Computed values

Within GGA-PBEsol, the Cs2NiF6 (110) surface (Fm-3m) (d_slab = 6.2 Å) is found to have a mean distance to the nearest neighbour of 2.060 Å, a distance between the film's outermost nuclei of 5.301 Å and a shortest distance between two atoms of 1.781 Å.
trigonal Se was studied in r2SCAN+D3(BJ) (remark: doubtful), where its lattice constant a equals 4.317 Å. Experiment gives it a = 4.36 Å (γ, hexagonal).
SrCdSi3 (I4mm) was studied in GGA-PBEsol, where its volume equals 20.9 Å³ per atom.
Within r²SCAN, fluorite-type LuH2 is found to have a lattice constant a of 5.004 Å. When it is measured, a = 5.033 Å (fluorite type).
Within PBE+D3(BJ), the neutral V(Al) defect (next to 4 As) in ordered AlAs0.5Sb0.5 (P-4m2) (relative to the pure elements, supercell of 32 atoms) (remark: doubtful: it includes the strain energy of another functional's geometry) is found to have a formation energy of 3.56 eV.
Within GGA-PBE, the (110) surface of NbMnN (I41md) (4.5 Å film) is found to have a magnetic moment of 0.62 μB per atom.
Within r2SCAN+rVV10, the O(N) defect (site 1 of 2) in Zr2NbCN2 (Imm2) (25% O substitution) is found to have a density of states within about 0.4 eV of the Fermi level of 0.387 states/eV per atom.
the CdZnSSe (11-20) surface (R3m) (d_slab = 10.0 Å) was studied in GGA-PBEsol, where its electron affinity equals 4.20 eV.